Relaxed structures from a DFT study of interstitial O near the interface of amorphous Al2O3 on amorphous InGaZn4O7

They can include metastable forms and reference structures, such as a clean host or a free molecule. Learned potentials proposed many of the starting structures, and made any amorphous part.

A periodic cell (Al52Ga11In11O156Zn44, charge +1, net moment 1 μB), relaxed in r2SCAN:
274
Lattice="11 0 0 0 11 0 0 0 25.5228" pbc="T T T"
O 2.206 0.313 0.014
Al 3.648 1.34 0.079
Zn 3.614 4.372 0.104
Zn 0.58 1.313 0.239
O 5.566 3.892 0.193
O 8.615 7.766 0.184
Al 10.718 4.581 0.376
Zn 2.288 6.955 0.371
Zn 5.122 8.63 0.388
Ga 6.665 0.498 0.531
Zn 10.561 7.911 0.464
O 7.047 9.734 0.588
In 7.607 5.819 0.684
O 3.234 8.824 0.785
Zn 8.643 2.294 1.429
O 6.039 7.201 1.43
O 3.018 5.601 1.458
O 3.989 1.869 1.727
O 10.441 1.549 1.847
O 6.904 1.36 2.133
O 7.796 3.974 2.071
O 0.891 7.612 2.088
In 7.774 8.452 2.135
O 10.879 4.48 2.16
In 5.739 3.194 2.298
Zn 4.494 6.523 2.395
Zn 1.377 5.712 2.594
O 8.703 6.588 2.561
Zn 2.387 8.9 2.637
Zn 10.745 10.892 2.823
O 9.564 9.358 2.968
O 1.696 10.678 3.038
Ga 3.07 0.951 3.07
Zn 0.349 2.777 3.179
O 4.895 4.877 3.33
Zn 10.511 7.684 3.54
O 3.815 7.908 3.625
In 8.96 4.816 3.653
O 6.971 9.581 3.662
O 2.177 2.433 3.81
O 4.427 10.976 3.826
Zn 6.335 0.616 3.86
O 5.506 2.507 4.392
O 1.967 5.468 4.453
Zn 5.278 8.961 4.452
Ga 8.666 10.014 4.615
O 10.213 3.363 4.716
In 3.44 3.848 4.665
O 10.3 0.165 4.803
Zn 5.747 5.763 4.844
O 0.946 8.375 4.849
O 9.973 6.308 5.036
Zn 2.627 7.3 5.081
Zn 1.031 10.318 5.244
O 7.575 5.026 5.28
O 7.685 0.434 5.366
O 6.362 7.395 5.575
Zn 4.327 0.545 5.695
In 0.391 4.828 5.751
O 8.938 8.639 5.811
Zn 9.445 1.586 5.906
Ga 8.137 6.866 5.919
O 4.654 4.667 6.095
O 2.47 0.262 6.172
In 6.465 3.252 6.176
O 5.063 9.765 6.217
In 10.773 7.947 6.601
O 1.847 3.589 6.655
O 3.273 7.733 6.837
Zn 6.661 10.793 6.915
O 5.426 1.464 7.044
Zn 1.535 1.661 7.004
O 8.213 2.481 7.132
Zn 5.372 8.154 7.249
O 0.589 6.165 7.437
O 0.793 9.524 7.429
Zn 2.865 9.615 7.38
O 10.722 1.501 7.58
O 8.742 6.88 7.737
Zn 4.675 5.108 7.98
O 6.248 4.036 8.208
Zn 2.364 6.803 8.226
O 6.77 9.599 8.427
Zn 9.704 2.875 8.527
Ga 1.972 3.844 8.514
O 5.57 6.754 8.537
Zn 4.236 1.198 8.554
Zn 0.04 10.851 8.604
Zn 6.989 2.33 8.759
Zn 7.286 5.628 8.84
O 2.569 2.129 8.879
Zn 10.235 5.726 8.923
O 3.866 10.308 8.92
O 3.11 5.131 9.13
In 8.37 8.497 9.159
O 8.786 4.476 9.323
O 0.395 4.007 9.416
O 9.517 10.155 9.688
O 5.671 1.412 9.919
O 2.339 7.737 9.856
Zn 5.686 10.231 10.044
O 8.555 2.043 10.051
O 10.389 7.167 10.222
O 1.167 10.982 10.22
O 7.49 7.071 10.404
Zn 5.491 7.29 10.387
In 2.836 9.619 10.663
Ga 8.546 0.38 10.818
In 2.129 1.714 10.951
Ga 1.03 7.281 11.029
Ga 8.398 3.687 11.066
Zn 3.423 5.127 11.197
Ga 5.382 2.513 11.345
O 6.577 3.935 11.312
O 4.745 8.85 11.26
O 7.135 10.401 11.334
Zn 0.382 4.399 11.367
Zn 10.8 10.039 11.373
O 3.674 3.206 11.517
Zn 8.928 6.926 11.708
O 3.43 0.317 11.827
O 9.576 4.945 11.816
O 4.888 6.148 11.941
O 1.657 5.79 12.03
O 1.139 8.819 12.037
O 9.763 0.426 12.191
O 0.708 2.659 12.164
O 9.254 8.637 12.605
Zn 6.428 5.313 12.736
O 8.41 2.645 12.832
Zn 4.694 7.831 12.977
Zn 7.627 9.59 13
O 5.595 1.672 13.092
Ga 10.139 2.005 13.119
Al 4.121 0.574 13.395
O 7.942 6.22 13.597
Zn 10.839 8.558 13.619
Zn 9.602 5.271 13.765
O 2.941 7.558 13.875
Zn 4.273 3.292 14.039
Al 1.917 6.088 13.98
Ga 7.073 2.447 14.066
Zn 1.547 2.665 14.1
O 6.261 8.297 14.148
O 2.678 4.449 14.204
O 0.137 6.672 14.168
O 3.173 1.667 14.309
O 6.162 4.099 14.315
O 4.169 10.014 14.32
O 10.46 3.722 14.354
O 0.107 1.294 14.47
O 7.081 10.654 14.567
Al 2.684 9.069 14.686
O 1.049 9.64 14.716
Al 7.53 7.284 14.962
Al 5.734 9.707 15.288
Al 0.218 10.973 15.526
O 7.731 1.899 15.714
O 9.072 7.714 15.792
Al 8.018 0.181 15.934
O 1.723 6.011 15.925
O 9.579 10.368 15.923
Al 0.066 6.708 16
O 4.594 3.242 16.118
Al 10.682 3.691 16.073
Al 2.815 4.48 16.09
Al 5.905 4.736 16.053
O 4.302 5.638 16.06
O 1.435 3.21 16.227
O 6.722 6.391 16.23
O 2.813 8.745 16.515
O 5.268 0.097 16.595
O 10.086 5.342 16.566
O 3.993 8.057 16.586
O 6.612 8.965 16.725
O 0.851 0.41 17.031
O 7.403 4.14 16.999
Al 9.611 8.919 16.95
Al 4.805 1.778 17.075
O 0.221 8.143 17.109
O 9.807 2.773 17.246
Al 1.571 1.885 17.438
Al 7.904 2.452 17.528
Al 8.594 5.305 17.572
Al 3.659 6.318 17.599
O 7.702 0.213 17.722
Al 6.476 7.445 17.802
O 3.253 1.535 17.915
O 3.019 4.653 17.904
Al 6.109 10.281 18.016
O 6.104 2.353 18.192
Al 1.598 8.59 18.197
O 5.163 6.412 18.524
O 7.858 6.593 18.552
O 2.517 7.176 18.643
O 9.325 9.463 18.63
O 1.059 2.811 18.859
O 2.291 10.059 18.854
O 5.91 8.795 19.032
Al 10.186 3.032 19.113
O 9.277 4.589 19.106
Al 8.9 0.202 19.25
O 8.716 1.969 19.186
Al 3.363 0.374 19.265
O 5.117 0.155 19.363
Al 2.442 3.923 19.357
Al 5.759 3.088 19.739
O 0.664 8.565 19.843
Al 9.932 8.555 20.008
O 3.93 3.1 20.085
O 6.573 4.642 20.119
O 1.321 5.164 20.075
O 10.644 0.307 20.234
Al 8.287 5.603 20.175
Al 5.357 5.903 20.201
Al 2.33 6.736 20.377
Al 1.159 10.237 20.388
O 9.397 7.007 20.466
Al 5.059 8.643 20.585
O 7.732 10.796 20.559
O 2.431 0.503 20.783
O 3.748 5.611 20.771
Al 6.101 0.37 20.936
O 10.615 3.039 20.944
O 3.333 8.288 20.978
O 5.873 2.091 21.181
O 5.953 7.207 21.23
Al 0.688 4.326 21.469
O 9.541 9.202 21.621
Al 10.751 1.445 21.689
O 5.28 9.982 21.678
Al 4.194 2.663 21.877
O 8.459 5.55 22.038
O 2.299 3.69 22.114
O 1.866 6.599 22.134
Al 9.075 7.304 22.195
Al 8.419 10.488 22.224
O 0.967 10.055 22.29
O 9.231 1.141 22.507
Al 2.359 0.32 22.581
Al 3.382 5.327 22.605
O 3.962 1.144 22.783
Al 2.997 8.069 22.763
O 4.771 4.081 22.855
O 6.841 0.333 22.974
O 1.064 1.596 22.971
O 10.866 4.782 22.985
O 7.692 7.943 23.039
Al 6.026 7.247 23.129
O 4.256 6.858 23.206
O 10.489 7.498 23.257
O 7.6 3.388 23.405
Al 9.014 4.573 23.36
Al 10.652 9.314 23.368
Al 5.074 10.565 23.41
O 3.257 9.843 23.491
Al 7.909 1.665 23.556
Al 0.856 6.35 23.675
Al 1.681 3.25 23.835
O 9.003 9.967 23.884
Al 6.095 4.218 24.032
O 2.327 5.092 24.126
O 5.793 8.886 24.105
O 6.582 5.886 24.225
O 1.959 7.855 24.224
Al 7.758 8.904 24.579
O 3.069 2.732 24.793
Al 2.15 9.566 25.032
O 5.069 0.404 25.101
O 9.118 4.734 25.137
O 0.332 9.548 25.068
O 0.436 3.153 25.154
O 8.028 1.472 25.278
O 0.374 6.146 25.436

A periodic cell (Al52Ga11In11O156Zn44, charge +2), relaxed in r2SCAN:
274
Lattice="11 0 0 0 11 0 0 0 25.5228" pbc="T T T"
O 2.225 0.299 0.071
Al 3.661 1.334 0.09
Zn 3.641 4.354 0.107
Zn 0.592 1.311 0.206
O 5.582 3.879 0.193
O 8.636 7.777 0.201
Zn 2.39 6.882 0.255
Al 10.736 4.593 0.377
Zn 5.141 8.64 0.386
Ga 6.689 0.509 0.522
Zn 10.598 7.912 0.453
O 7.067 9.744 0.598
In 7.626 5.842 0.673
O 3.247 8.792 0.777
Zn 8.661 2.314 1.415
O 3.04 5.599 1.464
O 6.057 7.218 1.456
O 4.008 1.865 1.744
O 10.459 1.559 1.841
O 6.927 1.365 2.133
O 7.809 3.994 2.065
O 0.869 7.63 2.116
In 7.789 8.474 2.139
O 10.887 4.496 2.169
In 5.761 3.198 2.287
Zn 4.509 6.524 2.396
Zn 1.385 5.75 2.567
O 8.715 6.617 2.598
Zn 2.389 8.875 2.596
Zn 10.739 10.903 2.794
O 9.57 9.374 2.999
Ga 3.075 0.95 3.067
O 1.703 10.662 3.068
Zn 0.347 2.791 3.173
O 4.896 4.87 3.341
Zn 10.498 7.672 3.542
O 3.823 7.911 3.635
In 8.959 4.826 3.652
O 6.985 9.617 3.683
O 2.173 2.421 3.824
Zn 6.345 0.622 3.854
O 4.425 10.982 3.862
O 5.558 2.487 4.378
Zn 5.296 8.95 4.433
O 1.963 5.495 4.454
In 3.413 3.87 4.644
Ga 8.692 10.022 4.631
O 10.202 3.367 4.725
O 10.317 0.182 4.806
Zn 5.739 5.766 4.851
O 0.951 8.383 4.883
O 9.956 6.326 5.064
Zn 2.636 7.328 5.093
Zn 1.086 10.336 5.133
O 7.566 5.031 5.283
O 7.72 0.455 5.395
O 6.343 7.396 5.605
Zn 4.311 0.52 5.726
In 0.385 4.845 5.746
Zn 9.443 1.586 5.914
Ga 8.128 6.868 5.931
O 8.914 8.66 5.854
In 6.462 3.248 6.149
O 4.65 4.635 6.09
O 2.454 0.228 6.201
O 5.122 9.77 6.2
O 1.826 3.586 6.644
In 10.761 7.968 6.606
O 3.308 7.774 6.866
Zn 6.683 10.8 6.928
Zn 1.513 1.657 6.985
O 5.419 1.454 7.058
O 8.19 2.476 7.146
Zn 5.36 8.194 7.278
O 0.587 6.182 7.434
O 0.766 9.484 7.537
Zn 2.755 9.614 7.464
O 10.692 1.505 7.565
O 8.703 6.864 7.753
Zn 4.655 5.084 7.967
O 6.256 4.045 8.194
Zn 2.353 6.8 8.219
O 6.701 9.533 8.418
Ga 1.953 3.833 8.505
O 5.56 6.737 8.515
Zn 4.213 1.2 8.571
Zn 9.706 2.88 8.553
Zn 0.003 10.868 8.619
Zn 6.966 2.332 8.766
O 2.53 2.107 8.857
Zn 7.27 5.625 8.854
Zn 10.214 5.731 8.906
O 3.848 10.3 8.943
O 3.096 5.125 9.104
In 8.363 8.482 9.183
O 8.763 4.478 9.325
O 0.365 4.012 9.391
O 9.462 10.177 9.665
O 2.328 7.735 9.85
O 5.66 1.41 9.923
O 8.525 2.043 10.041
Zn 5.641 10.22 10.058
O 10.337 7.178 10.203
O 1.134 10.987 10.229
O 7.452 7.049 10.398
Zn 5.45 7.267 10.383
In 2.795 9.61 10.704
Ga 8.501 0.386 10.819
In 2.111 1.709 10.959
Ga 0.99 7.28 10.997
Ga 8.358 3.674 11.087
Zn 3.393 5.117 11.206
O 6.537 3.944 11.282
O 4.727 8.836 11.25
O 7.115 10.347 11.302
Ga 5.349 2.511 11.365
O 3.637 3.199 11.44
Zn 0.351 4.391 11.357
Zn 10.752 10.045 11.377
Zn 8.889 6.92 11.725
O 3.424 0.31 11.827
O 9.546 4.937 11.804
O 4.86 6.154 11.928
O 1.623 5.79 11.992
O 1.095 8.818 12.001
O 0.672 2.656 12.145
O 9.714 0.429 12.186
O 9.231 8.66 12.572
Zn 6.402 5.313 12.734
O 8.369 2.63 12.815
Zn 4.671 7.829 13.002
Zn 7.591 9.585 13.017
O 5.578 1.661 13.085
Ga 10.107 2.007 13.125
Al 4.107 0.56 13.411
O 7.933 6.239 13.573
Zn 10.816 8.567 13.61
Zn 9.575 5.255 13.762
O 2.905 7.566 13.842
Al 1.872 6.107 13.942
Ga 7.047 2.433 14.082
Zn 1.529 2.663 14.086
O 0.085 6.664 14.112
Zn 4.265 3.295 14.16
O 2.639 4.46 14.185
O 6.244 8.274 14.156
O 3.157 1.68 14.294
O 10.41 3.689 14.341
O 6.174 4.11 14.289
O 4.152 10.002 14.328
O 0.11 1.268 14.432
O 7.035 10.632 14.568
O 1.034 9.621 14.7
Al 2.678 9.037 14.757
Al 7.524 7.276 14.973
Al 5.698 9.661 15.332
Al 0.209 10.959 15.512
O 7.744 1.875 15.704
O 9.106 7.69 15.77
Al 7.991 0.15 15.933
O 1.666 6.072 15.871
O 9.566 10.354 15.91
O 4.295 5.555 16.034
Al 10.987 6.747 15.963
O 4.779 3.142 16.108
Al 10.655 3.676 16.061
Al 2.693 4.584 16.076
Al 5.921 4.69 16.064
O 1.417 3.23 16.203
O 6.707 6.37 16.22
O 10.079 5.329 16.54
O 2.795 8.795 16.546
O 5.29 0.043 16.625
O 4.044 8.095 16.581
O 6.717 8.95 16.725
O 0.861 0.433 16.997
O 7.426 4.116 17.007
Al 9.593 8.916 16.959
Al 4.864 1.728 17.118
O 0.205 8.151 17.11
O 9.811 2.761 17.249
Al 1.598 1.894 17.416
Al 7.923 2.42 17.542
Al 3.707 6.382 17.543
Al 8.62 5.268 17.587
O 7.72 0.221 17.731
Al 6.502 7.428 17.8
O 3.278 1.537 17.908
O 2.993 4.699 17.86
Al 6.146 10.253 18.037
Al 1.635 8.598 18.149
O 6.145 2.325 18.24
O 5.192 6.387 18.506
O 7.89 6.578 18.535
O 2.553 7.189 18.627
O 9.335 9.463 18.642
O 1.084 2.82 18.837
O 2.268 10.079 18.857
O 5.94 8.772 19.034
Al 10.215 3.022 19.117
O 9.307 4.58 19.121
O 8.751 1.961 19.203
Al 8.924 0.197 19.265
Al 3.366 0.37 19.261
Al 2.46 3.948 19.323
O 5.122 0.132 19.366
Al 5.779 3.102 19.756
O 0.696 8.538 19.848
Al 9.963 8.549 20.008
O 3.945 3.134 20.073
O 6.594 4.654 20.131
O 1.341 5.168 20.069
O 10.664 0.293 20.244
Al 8.306 5.599 20.179
Al 5.369 5.912 20.195
Al 2.332 6.761 20.357
Al 1.181 10.222 20.387
O 9.399 7.01 20.467
Al 5.074 8.653 20.586
O 7.739 10.799 20.564
O 2.448 0.508 20.789
O 3.76 5.637 20.772
Al 6.106 0.376 20.932
O 10.657 3.029 20.944
O 3.343 8.311 20.974
O 5.868 2.094 21.19
O 5.961 7.214 21.235
Al 0.719 4.325 21.463
O 9.557 9.201 21.625
Al 10.774 1.436 21.692
O 5.297 9.988 21.688
Al 4.189 2.678 21.875
O 8.478 5.552 22.046
O 2.323 3.693 22.13
O 1.877 6.604 22.129
Al 9.081 7.31 22.194
Al 8.431 10.491 22.225
O 0.99 10.047 22.294
O 9.249 1.143 22.507
Al 2.378 0.322 22.58
Al 3.4 5.347 22.598
Al 3.001 8.089 22.749
O 3.972 1.159 22.797
O 4.783 4.094 22.858
O 6.856 0.341 22.988
O 1.079 1.59 22.993
O 10.894 4.78 22.985
Al 6.033 7.258 23.13
O 7.704 7.94 23.051
O 4.261 6.883 23.215
O 10.491 7.5 23.267
O 7.621 3.397 23.412
Al 9.041 4.574 23.36
Al 10.664 9.318 23.364
Al 5.091 10.579 23.413
O 3.273 9.857 23.504
Al 7.928 1.672 23.552
Al 0.856 6.357 23.657
Al 1.692 3.254 23.839
O 9.017 9.971 23.886
Al 6.111 4.223 24.028
O 2.359 5.111 24.138
O 5.815 8.899 24.115
O 6.577 5.897 24.244
O 1.956 7.873 24.206
Al 7.775 8.909 24.581
O 3.063 2.726 24.816
Al 2.162 9.565 25.035
O 5.085 0.407 25.113
O 9.137 4.753 25.139
O 0.343 9.563 25.072
O 0.444 3.161 25.158
O 8.053 1.482 25.278
O 0.409 6.151 25.439

A periodic cell (Al52Ga11In11O156Zn44, charge +1, net moment 1 μB), relaxed in HSE06:
274
Lattice="11 0 0 0 11 0 0 0 25.5228" pbc="T T T"
Al 3.65 1.33 0.056
Zn 3.619 4.36 0.094
Zn 0.587 1.325 0.212
O 5.565 3.875 0.184
O 8.622 7.775 0.181
Al 10.731 4.59 0.349
Zn 2.29 6.955 0.345
Zn 10.571 7.913 0.446
Zn 5.129 8.631 0.37
Ga 6.667 0.495 0.511
O 7.05 9.732 0.57
In 7.627 5.832 0.678
O 3.231 8.821 0.757
Zn 8.647 2.286 1.414
O 3.029 5.61 1.435
O 6.046 7.207 1.414
O 3.993 1.856 1.704
O 10.457 1.551 1.831
O 6.904 1.357 2.109
O 7.812 3.974 2.059
O 10.903 4.488 2.126
O 0.891 7.612 2.086
In 7.778 8.454 2.117
In 5.764 3.195 2.279
Zn 4.5 6.529 2.381
O 8.672 6.579 2.545
Zn 1.392 5.715 2.575
Zn 2.394 8.905 2.608
Zn 10.743 10.898 2.812
O 9.562 9.357 2.952
O 1.705 10.686 3.032
Ga 3.078 0.962 3.056
Zn 0.354 2.799 3.161
O 4.903 4.877 3.304
Zn 10.52 7.7 3.543
In 8.956 4.824 3.646
O 3.816 7.916 3.615
O 6.978 9.581 3.634
O 4.426 0.011 3.842
O 2.2 2.452 3.792
Zn 6.332 0.64 3.859
O 5.568 2.54 4.36
O 1.978 5.471 4.445
Zn 5.303 8.95 4.44
In 3.456 3.868 4.619
Ga 8.657 10.005 4.596
O 10.224 3.397 4.688
O 10.287 0.16 4.788
Zn 5.768 5.726 4.839
O 0.943 8.382 4.862
O 9.979 6.309 5.014
Zn 2.629 7.318 5.075
Zn 1.022 10.323 5.214
O 7.594 5.026 5.282
O 7.685 0.415 5.362
O 6.355 7.377 5.561
Zn 4.274 0.482 5.722
In 0.4 4.84 5.731
O 8.938 8.623 5.78
Zn 9.422 1.549 5.929
Ga 8.129 6.865 5.907
O 4.645 4.644 6.077
O 2.42 0.24 6.203
In 6.453 3.23 6.178
O 5.083 9.745 6.201
In 10.756 7.939 6.589
O 1.802 3.594 6.677
O 3.242 7.736 6.851
Zn 6.636 10.801 6.911
O 5.383 1.461 7.021
Zn 1.512 1.672 7.022
O 8.187 2.462 7.138
Zn 5.325 8.131 7.227
O 0.56 6.165 7.423
Zn 2.783 9.6 7.431
O 0.743 9.483 7.475
O 10.697 1.481 7.594
O 8.728 6.905 7.728
Zn 4.669 5.112 7.965
O 6.244 4.045 8.186
Zn 2.325 6.801 8.24
Zn 9.688 2.865 8.541
Ga 1.952 3.846 8.527
O 5.569 6.756 8.533
O 6.765 9.646 8.45
Zn 4.223 1.2 8.56
Zn 0.015 10.836 8.628
Zn 6.981 2.359 8.783
Zn 7.287 5.635 8.824
O 2.547 2.132 8.891
Zn 10.232 5.729 8.942
O 3.839 10.311 8.921
O 3.101 5.13 9.116
In 8.332 8.511 9.131
O 8.775 4.476 9.332
O 0.385 4.018 9.433
O 9.489 10.137 9.706
O 5.657 1.429 9.92
O 2.337 7.742 9.871
O 8.544 2.046 10.073
Zn 5.681 10.249 10.067
O 1.162 10.973 10.237
O 10.421 7.14 10.259
O 7.499 7.095 10.392
Zn 5.495 7.289 10.388
In 2.833 9.622 10.666
Ga 8.541 0.379 10.829
In 2.122 1.704 10.958
Ga 8.394 3.69 11.081
Ga 1.053 7.278 11.063
Zn 3.428 5.119 11.21
O 6.578 3.92 11.339
O 4.737 8.85 11.255
Ga 5.372 2.51 11.36
Zn 0.375 4.403 11.389
Zn 10.788 10.014 11.379
O 7.118 10.442 11.372
O 3.665 3.196 11.496
Zn 8.934 6.939 11.697
O 3.434 0.318 11.821
O 9.565 4.943 11.834
O 4.897 6.15 11.944
O 1.669 5.786 12.057
O 1.15 8.821 12.059
O 9.768 0.426 12.185
O 0.705 2.65 12.161
O 9.264 8.644 12.614
Zn 6.426 5.306 12.762
O 8.423 2.65 12.865
Zn 4.693 7.833 12.977
Zn 7.637 9.596 13.011
O 5.589 1.682 13.11
Ga 10.144 1.992 13.115
Al 4.114 0.586 13.389
O 7.939 6.23 13.614
Zn 10.839 8.551 13.645
Zn 9.604 5.284 13.782
O 2.944 7.572 13.9
Al 1.935 6.09 14.016
Ga 7.078 2.45 14.086
Zn 1.532 2.694 14.111
Zn 4.276 3.271 14.085
O 2.698 4.456 14.226
O 0.158 6.68 14.203
O 6.255 8.3 14.158
O 3.146 1.667 14.282
O 6.161 4.094 14.34
O 4.167 10.032 14.32
O 10.505 3.755 14.366
O 0.085 1.316 14.492
O 7.091 10.648 14.589
Al 2.672 9.104 14.655
O 1.044 9.668 14.724
Al 7.522 7.29 14.979
Al 5.734 9.712 15.291
Al 0.216 10.997 15.541
O 7.728 1.892 15.735
O 9.057 7.739 15.801
O 9.585 10.382 15.943
Al 8.016 0.178 15.956
O 1.743 6.007 15.955
Al 0.095 6.699 16.026
O 4.597 3.215 16.138
Al 10.704 3.71 16.083
Al 2.857 4.472 16.11
Al 5.889 4.736 16.073
O 4.312 5.643 16.083
O 1.452 3.222 16.244
O 6.744 6.38 16.25
O 2.818 8.77 16.511
O 5.27 0.091 16.604
O 10.085 5.357 16.576
O 3.962 8.133 16.589
O 6.575 8.948 16.73
O 0.859 0.429 17.038
O 7.396 4.139 17.009
Al 9.621 8.925 16.952
Al 4.817 1.765 17.1
O 0.227 8.143 17.116
O 9.816 2.8 17.245
Al 1.583 1.896 17.448
Al 7.913 2.469 17.53
Al 8.584 5.307 17.57
Al 3.662 6.292 17.613
O 7.698 0.18 17.735
Al 6.481 7.439 17.811
O 3.259 1.526 17.929
O 3.037 4.636 17.929
Al 6.109 10.268 18.02
O 6.118 2.344 18.208
Al 1.577 8.581 18.23
O 5.157 6.433 18.539
O 7.853 6.584 18.567
O 2.516 7.172 18.637
O 9.337 9.46 18.631
O 1.065 2.811 18.869
O 2.281 10.051 18.858
O 5.934 8.793 19.045
Al 10.191 3.035 19.107
O 9.271 4.585 19.106
Al 8.9 0.194 19.246
O 8.733 1.958 19.162
Al 3.36 0.359 19.268
O 5.113 0.143 19.363
Al 2.453 3.911 19.377
Al 5.762 3.083 19.746
O 0.658 8.568 19.854
Al 9.927 8.556 20.013
O 3.939 3.088 20.097
O 6.571 4.637 20.119
O 1.332 5.159 20.075
O 10.641 0.305 20.235
Al 8.289 5.603 20.172
Al 5.366 5.902 20.205
Al 2.354 6.718 20.374
Al 1.15 10.242 20.392
O 9.393 7.009 20.465
Al 5.077 8.633 20.587
O 7.739 10.8 20.558
O 2.429 0.495 20.78
O 3.76 5.594 20.769
Al 6.104 0.363 20.929
O 10.615 3.039 20.939
O 3.353 8.268 20.968
O 5.879 2.082 21.182
O 5.963 7.199 21.236
Al 0.69 4.324 21.463
O 9.536 9.201 21.621
Al 10.754 1.444 21.681
O 5.288 9.977 21.672
Al 4.207 2.654 21.879
O 8.463 5.547 22.03
O 2.301 3.691 22.105
O 1.881 6.59 22.122
Al 9.077 7.3 22.191
Al 8.426 10.495 22.22
O 0.961 10.065 22.285
O 9.237 1.143 22.505
Al 2.358 0.32 22.575
Al 3.386 5.316 22.599
Al 3.014 8.055 22.749
O 3.962 1.137 22.778
O 4.774 4.07 22.86
O 6.847 0.331 22.966
O 1.067 1.6 22.956
O 10.867 4.788 22.971
O 7.701 7.926 23.047
Al 6.035 7.236 23.13
O 4.266 6.844 23.201
O 10.498 7.497 23.238
O 7.609 3.389 23.405
Al 9.018 4.578 23.354
Al 10.653 9.309 23.354
Al 5.077 10.557 23.398
Al 7.911 1.665 23.544
O 3.261 9.835 23.468
Al 0.863 6.349 23.653
Al 1.685 3.253 23.819
O 9.007 9.964 23.874
Al 6.102 4.213 24.033
O 2.331 5.087 24.113
O 5.798 8.881 24.088
O 6.587 5.878 24.232
O 1.966 7.853 24.196
Al 7.764 8.902 24.57
O 3.057 2.725 24.787
O 0.339 9.538 25.047
Al 2.153 9.561 25.001
O 5.072 0.394 25.085
O 0.433 3.16 25.125
O 9.127 4.748 25.126
O 8.027 1.469 25.262
O 0.384 6.154 25.414
O 2.206 0.307 25.504
